Crystal, Symmetry, Functional, Mean atomic volume [Å³ per atom]
AgBaCd2Zn, "Fmm2, No. 42", HISS, 26
BNiPt2Y, "P4/mmm, No. 123", GAM, 15